Calculations on Zn substituting for Rh at the Σ5 (310)[001] symmetric tilt grain boundary in CsCl-type RhAl (one solute atom per 0.84 nm²) with RPBE (remark: not checked against measurements) yield a segregation energy from a substitutional site in bulk RhAl (negative if bound) (most stable site) of -1.51 eV.